Calculated properties

rev-vdW-DF2 gives the band of the Si-H stretch of SiH bonded to two Cl and Ge (one mode per cell) at the reacting site after the step SiH2Cl2(g) → SiHCl2* + H* (at the two atoms of one dimer (bare Ge and bare Ge)) on adsorbate-free Ge(001)-(2x1) (2.6 nm² cell) (remark: the product may have lower forms) an average interatomic distance in the bonds that stretch of 1.495 Å.
PBEsol gives the band of the Mo-F stretch of F bonded to Mo (the lower in wavenumber of 2 such; one mode per cell) at the reacting site after the step O-H* + MoF6 → O-MoF5* + HF on hydroxylated α-Al2O3(0001) (15.3 bridging OH/nm²) (1.4 nm² cell) (remark: the product may have lower forms) an average interatomic distance in the bonds that stretch of 1.896 Å.
PBEsol predicts that the band of the O-H stretch of hydrogen-bonded OH bonded to Si (one mode per cell) at the reacting site before the step Y-O-H* + HfCl4 → Y-O-HfCl3* + HCl (earlier: YCp3 binds at O-H and loses Cp as CpH, then H2O replaces the grafted group's Cp with OH, releasing CpH (twice)) on alpha-cristobalite SiO2 (101) surface carrying 4.9 × 10¹⁴ single silanols/cm² (1.6 nm² cell) (remark: one OH had gained or lost an atom beforehand, which the equation doesn't show) has an average interatomic distance in the bonds that stretch of 0.996 Å.
r²SCAN+rVV10 gives the band of the C-C stretch of CH3 bonded to C (mixed with the rock of CH3 bonded to C; bend of CH bonded to two C and Ru; the lower in wavenumber of 2 such; one mode per cell) at the reacting site after the step O-H* + Ru(EtCp)(dmpd) → O-Ru(EtCp)* + Hdmpd (dmpd = 2,4-dimethylpentadienyl) on hydroxylated monoclinic HfO2(-111), with 2.3 terminal OH and 2.3 bridging OH per nm² (1.3 nm² cell) (remark: the product may have lower forms) an average interatomic distance in the bonds that stretch of 1.522 Å, a longitudinal interatomic force constant (Cartesian IFC) of the bond of 18.7 eV/Å² and a portion of the band attributable to the stated motion of 35 %.
r²SCAN+rVV10 gives the band of the symmetric C-H stretch of CH3 bonded to N (one mode per cell) at the reacting site after the step SiMe3(NMe2) → SiMe3* + NMe2* on clean (-111) facet of m-ZrO2 (1.3 nm² cell) (remark: the product may have lower forms) an average interatomic distance in the bonds that stretch of 1.101 Å and a longitudinal interatomic force constant (Cartesian IFC) of the bond of 27.5 eV/Å².
PBEsol gives the band of the Si-H stretch of SiH bonded to three Si (3 modes per cell) at the reacting site after the step Si-H* + Hf(OMe)4 → Si-Hf(OMe)3* + MeOH on Si(100)-(2×1), with one H on each dimer atom (1.2 nm² cell) (remark: the product may have lower forms) an average interatomic distance in the bonds that stretch of 1.511 Å.
r²SCAN+rVV10 gives the band of the antisymmetric Si-N stretch of NH2 bonded to two Si (mixed with the bend of NH bonded to two Si; 2 modes per cell) at the reacting site after the step N-MoF5* + NH3 → N-MoF4(NH2)* + HF (earlier: MoF6 binds at N-H and loses F as HF; one surface proton had also moved) on β-Si3N4(0001) surface terminated with 6.0 NH2 and 6.0 NH per nm² (1.5 nm² cell) (remark: the product may have lower forms) an average interatomic distance in the bonds that stretch of 1.830 Å and a longitudinal interatomic force constant (Cartesian IFC) of the bond of 9.6 eV/Å².
r²SCAN+rVV10 predicts that the band of the symmetric Co-C stretch of CH bonded to two C and Co (one mode per cell) at the reacting site after the step CoCp(CO)2 → Co(C5H5)(CO)* + CO* on clean Mo(110) surface (1.1 nm² cell) (remark: the product may have lower forms) has an average interatomic distance in the bonds that stretch of 2.073 Å, a longitudinal interatomic force constant (Cartesian IFC) of the bond of 5.0 eV/Å² and a portion of the band attributable to the stated motion of 62 %.
r²SCAN+rVV10 predicts that the band of the symmetric C-H stretch of CH2 bonded to C and Zn (one mode per cell) at the reacting site before the step O-H* + O-ZnEt* → (O)2Zn* + C2H6 (earlier: ZnEt2 binds at O-H and loses Et as C2H6) on amorphous InGaZnO4 with 6.9 OH per nm² (1.2 nm² cell) (remark: one small patch, and a learned potential made the glass) has an average interatomic distance in the bonds that stretch of 1.095 Å and a longitudinal interatomic force constant (Cartesian IFC) of the bond of 29.5 eV/Å².
r²SCAN+rVV10 predicts that the band of the Mo-O stretch of O bonded to Mo and two W (mixed with the symmetric W-O stretch of O bonded to Mo and two W; one mode per cell) at the reacting site after the step MoO2Cl2 → MoO2Cl* + Cl* on clean W(110) surface (1.1 nm² cell) (remark: the product may have lower forms) has an average interatomic distance in the bonds that stretch of 1.947 Å, a longitudinal interatomic force constant (Cartesian IFC) of the bond of 12.0 eV/Å² and a portion of the band attributable to the stated motion of 71 %.
PBEsol gives the band of the S-H stretch of weakly hydrogen-bonded SH2 bonded to Zn (the 3rd highest in wavenumber of 4 such; one mode per cell) on zincblende ZnS(110) surface with one H2S adsorbed per surface Zn atom and 1/3 of the molecules dissociated to SH + H (1.2 nm² cell) an average interatomic distance in the bonds that stretch of 1.397 Å.
PBEsol predicts that the band of the Si-Cl stretch of Cl bonded to Ir and Si (mixed with the bend of IrH bonded to 9 Ir and Si; symmetric Ir-Si stretch of SiH bonded to Cl and two Ir; the lower in wavenumber of 2 such; one mode per cell) at the reacting site before the step SiH2Cl* → SiH2* + Cl* (earlier: SiH2Cl2 dissociates at its bond to Cl) on clean Ir(111) surface (1.0 nm² cell) (remark: one H had left the Si atom beforehand, which the equation doesn't show) has an average interatomic distance in the bonds that stretch of 2.162 Å.